{"compound": "clean AlN(10-10)", "system": "surface Al atom (bonded to 3 N, and to O of the adsorbate; level with the adsorbate-free surface's top heavy atom) beside intact adsorbed CO2, coverage = 1.08/nm2", "method": "HSE06 ΔSCF on r2SCAN+rVV10 geometries", "remark": "its lab check passed, but had no case like this; its calibration, in a metal, may not carry over", "core-level Al 2p3/2 binding energy (from the vacuum level of the adsorbate-free surface, calibrated to one measured line) [eV]": 79.08}
{"compound": "cubic Ni2ScAl", "space_group": "Fm-3m", "method": "TASK", "remark": "not checked against measurements", "product ρλ of resistivity and mean free path (constant mean free path) [×10⁻¹⁶ Ω m²]": 9.00}
{"compound": "aqueous cleavage of the Si-N bond of Si(OSi(OH)3)(OH)2-NHSiH3 (a cluster model of nitride with silica on it) by OH⁻", "system": "with 3 extra explicit water molecules and 1 M etchant, via an associative route", "method": "ωB97M-V/SMD//B3LYP-D4", "remark": "this method missed its lab check", "Gibbs energy of the reactant complex relative to the separated reactants (25 °C) [kJ/mol]": -27.7, "Gibbs energy of the first transition state relative to the separated reactants (Si-O forms and H transfer, 25 °C) [kJ/mol]": 20.2, "Gibbs energy of the first intermediate relative to the separated reactants (adduct, 25 °C) [kJ/mol]": -1.1, "Gibbs energy of the second transition state relative to the separated reactants (H transfer, 25 °C) [kJ/mol]": 31.6, "Gibbs energy of the second intermediate relative to the separated reactants (adduct, 25 °C) [kJ/mol]": -0.6, "Gibbs energy of the product complex relative to the separated reactants (25 °C) [kJ/mol]": -51.2}
{"compound": "low-density a-InGaZnO4 (ρ = 5.53 g/cm³)", "system": "O atom (neighbours Ga at 1.91 Å (which has 4 O), Zn at 1.91 Å (4 O), In at 2.05 Å (3 O); 2.42 Å from the defect) at an O vacancy holding one H (charge 0; as H on metal; the missing O was bonded to 3 In and 1 Ga; nearest metals Ga at 1.9 Å, In at 2.3 Å, In at 2.5 Å, In at 2.8 Å and In at 2.9 Å)", "method": "LAK on r2SCAN geometries", "remark": "a learned potential made the glass; this form is never the stable one in HSE06", "net s spin on the atom (in its PAW sphere) [electrons]": 0.004, "net p spin on the atom (in its PAW sphere) [electrons]": 0.071}